DFT results

Within DD-PBE0 on HSE06 geometries, a complex of a substitutional F impurity at the O site and a substitutional Hf impurity at the Al site in corundum (aluminum oxide) (charge +1, spin 1/2, about C1 symmetry, nucleus: O with 3 Al at 1.81 to 1.96 Å and 1 Hf at 2.12 Å, 2.12 Å from the atom with the most spin) is found to have an isotropic ¹⁷O hyperfine coupling a of -23.4 MHz, an axial ¹⁷O hyperfine coupling b (A∥ = a + 2b) of -8.04 MHz, a quadrupole coupling eQVzz/h of ¹⁷O of 2.39 MHz and a net spin on the atom (in its Voronoi cell) of 0.071 electrons.
A complex of a substitutional Ba impurity at the Hf site and a substitutional Nb impurity at the Hf site in monoclinic hafnia [P2_1/c] (charge -2, spin 1/2, about C1 symmetry, nucleus: O with 1 Nb at 1.92 Å, 1 Hf at 1.98 Å and 1 Ba at 2.37 Å, 1.92 Å from the atom with the most spin) was studied in r²SCAN on HSE06 geometries (remark: in a test radical the isotropic part was over 25% off the all-electron value), where its isotropic ¹⁷O hyperfine coupling a equals 2.25 MHz and its axial ¹⁷O hyperfine coupling b (A∥ = a + 2b) equals -1.47 MHz.
Within PBEsol on HSE06 geometries, a substitutional Ga impurity at the Zr site in monoclinic zirconium dioxide (charge +1, spin 1, about C1 symmetry, nucleus: O with 3 Zr at 2.03 to 2.18 Å, 2.89 Å from the atom with the most spin) (remark: a lower, rearranged state exists) is found to have an isotropic ¹⁷O hyperfine coupling a of -1.56 MHz, an axial ¹⁷O hyperfine coupling b (A∥ = a + 2b) of -3.62 MHz, a quadrupole coupling eQVzz/h of ¹⁷O of -1.04 MHz and a net spin on the atom (in its Voronoi cell) of 0.045 electrons.